| Formula | Case | Functional | IAO charge on Ce [e] | IAO charge on the SO4 ligand [e] | ⟨q_IAO⟩ of the H₂O ligands [e] | OH ligand charge (IAO) [e] | Partial charge on the most positive H atom from intrinsic atomic orbital analysis [e] |
|---|---|---|---|---|---|---|---|
| [Ce(SO4)(OH)(H2O)7]⁺(aq) | tricapped trigonal prismatic, singlet, ligand bound by 1 sulfuryl O; ligand, in any protonation state: sulfate | ωB97M-V/SMD//B3LYP-D4 with no outer waters | 1.37 | -1.37 | 0.17 | -0.21 | 0.434 |